DFT results

r²SCAN gives the Mössbauer hyperfine parameters of 193Ir in B2CuIr2 [No. 139] a quadrupole splitting ΔEQ of Ir of -0.05 mm/s, a Vzz(Ir) of -0.32 ×10²¹ V/m² and an electric field gradient asymmetry η at the iridium nucleus of 0.00.